SiCl₂OH(a) → SiCl₂(a) + OH(a) at the Si-terminated MoSi₂(112) surface, tetragonal polymorph by harmonic transition-state theory on r²SCAN+rVV10//rev-vdW-DF2 (remark: the same calculation in rev-vdW-DF2 missed its lab check on barriers) → log10 k_fwd (s⁻¹) at 200 °C 11.4, log10 k_fwd (s⁻¹) at 300 °C 11.7, log10 k_fwd (s⁻¹) at 400 °C 11.8, lg(k_rev/s⁻¹) at 300 °C, site-normalised, unit coverages 9.8
ligand-exchange pathway from ZnCl₂ + SiH₂Cl₂ to ZnHCl + SiHCl₃ in the gas phase by ωB97M-V//ωB97X-D3(BJ) (remark: not checked against measurements) → enthalpy of activation at 298 K (singlet pathway, from separated reactants) 85.2 kJ/mol